Computed values

Q: What does r²SCAN ΔSCF give for Ga on Si's site next to interstitial Cu in diamond cubic Si (Fd-3m) (charge 0, atom: Ga with 4 Si at 2.33 to 2.45 Å and 1 Cu at 2.39 Å, part of the defect) (remark: such values missed their lab check, which had only other elements; one k-point can split like atoms by about 0.3 eV)?
A: The Ga 2p core-level binding energy shift relative to substitutional Ga on the Si site in charge state -1 is 0.64 eV, the initial-state contribution to the Ga 2p core-level shift relative to substitutional Ga on the Si site in charge state -1 is 0.67 eV and the final-state component of the Ga 2p CLS (vs. Ga_Si with q = -1) is -0.03 eV.